{"compound": "Pt2Ge3", "space_group": "P-3m1", "method": "vdW-DF3-opt1", "E_f [eV atom⁻¹]": -0.2}